| Crystal | Symmetry | System | Method | Remark | Result |
|---|---|---|---|---|---|
| Cl on O's site in amorphous In-Ga-Zn oxide (In:Ga:Zn = 2:3:1) | - | at an O site originally bonded to Ga at 1.84 Å, Ga at 1.87 Å, In at 2.07 Å, Fermi level at the conduction band minimum, against ½Cl2 and ½O2 | r2SCAN meta-GGA | a learned potential made the glass; not checked against measurements; one site in one model; the ion has left its site, so it's more like an interstitial near a neutral vacancy; includes a lasting rearrangement of the glass | ΔEf (charge -1) 3.50 eV |
| MoO2Br2* on Zn-precovered Mo(110), 14.3 Zn nm⁻² | - | supercell area of 1.12 nm² | RPBE//rev-vdW-DF2 | the same calculation in rev-vdW-DF2 missed its lab check on clean surfaces | E_ads (negative if bound) 0.07 eV |
| antipolar orthorhombic (Pbca) HfO2 with Y on 6.25% of the cation sites and compensating vacancies on 1.56% of the O sites, with the dopants filling adjacent cation planes in turn, normal to the polar phase's b axis | - | no external stress, supercell composition Hf30Y2O63 | DFT-LDA | - | shortest lattice parameter of the pseudocubic cell 4.965 Å; intermediate edge length of the pseudocubic cell 5.026 Å; longest edge of the pseudocubic cell 5.190 Å |
| amorphous SiO2 with 4.1 OH groups/nm² | - | Al atom (bonded to 3 N, and to O of the surface) of intact adsorbed Al(NMe2)3, areal coverage of 0.69 per square nanometer | r2SCAN on r2SCAN+rVV10 geometries | one small patch, and a learned potential made the glass; the surface is metastable, as it has a lower form; at best metastable, as a reacted form is lower | net Bader charge of the aluminum atom in the ground state 2.42 e; final-state partial charge on Al from Bader analysis, including the charge of the core hole 2.75 e; ΔN_Bader of the adsorbate (core-hole state minus ground state, overestimates charge transfer) 0.17 |
| a-HfO2/a-In2O3 interface with a nearby oxygen vacancy | - | site with 1 Hf and 3 In neighbors in amorphous In2O3, 1.3 Å away from interface 1 | HSE06 hybrid DFT | one site in one model; shallow levels aren't counted; a nearby site is lower; a lower state of another sort isn't counted; a lower structure may be missing | stable defect charge from VBM to CBM of amorphous In2O3 2 e |
| ZnInGaO4 | R3m | Be on In's site | DD-RSH-CAM | the host's gap may be too wide; this method missed its lab check | (+/-) thermodynamic transition level above the valence band edge 2.23 eV; (+/-) thermodynamic transition level below the conduction band edge 2.23 eV |
| gaseous ZnEt2(thf) | - | name: diethyl(tetrahydrofuran)zinc | ωB97M-V without VV10//ωB97X-D3(BJ) | not checked against measurements | average static electronic dipole polarizability 19.1 Å^3 |
| 1T-HfS2 | P-3m1 | Ge on S's site | DD-RSH-CAM | a charge may not be stable | (-/2-) thermodynamic transition level above the valence band edge 1.79 eV; (-/2-) thermodynamic transition level below the conduction band edge 0.26 eV |
| Ga2O3 with an amorphous structure | - | O atom (bonded to 3 Ga; 2.88 Å from the defect) at interstitial H (charge -1; as H on metal; nearest metals Ga at 1.5 Å, Ga at 2.7 Å, Ga at 2.9 Å, Ga at 3.1 Å and Ga at 3.4 Å) | HSE06 on r2SCAN geometries | such values missed their lab check; a learned potential made the glass; usually not the lowest form at this charge | C_Q(¹⁷O) 5.29 MHz |
| Zr-doped t-HfO2 (P42/nmc) at 25% of cation sites, with dopants filling successive neighbouring cation planes perpendicular to the polar-phase c axis | - | no external stress, supercell composition Hf24Zr8O64 | r2SCAN meta-GGA | - | shortest lattice parameter of the pseudocubic cell 5.067 Å; intermediate edge length of the pseudocubic cell 5.067 Å; longest edge of the pseudocubic cell 5.207 Å |
| Si0.5Ge0.5(100)(2×1) with one F per dimer atom | - | etch step (*Ge)2(*SiF)GeF + HF(g) → (*Ge)2GeF2 + *SiHF (HF breaking the Ge-Si dimer bond), 1.22 nm² supercell | r2SCAN+rVV10 | not checked against measurements; one random arrangement of the alloy | E_ads before reaction (negative = bound) -0.47 eV; reaction energy from the separated reactants to the product -0.91 eV |
| amorphous Al2O3 with 7.2 OH per nm² | - | reaction [C4H7O2]* + MoO2Cl2 → Cl* + [C4H7O2]MoO2Cl* at a full inhibitor layer of butanoic acid (bound by nPrCOOH + OH* → C4H7O2* + H2O; 4.5 per nm²), 1.11 nm² cell | r2SCAN+rVV10 | an unconfirmed saddle; one patch of a glass that a learned potential made; the slab has a lower form | reacting Mo-O distance at the transition state 2.24 Å; reacting Cl-Al distance at the transition state 2.55 Å; reacting Mo-Cl distance at the transition state 2.37 Å; reacting O-Al distance at the transition state 2.09 Å |